Within HSE06, ordered Mo0.5W0.5Al5 (P312, #149) (1 + 1 superlattice) is found to have a volume of 15 Å³/atom.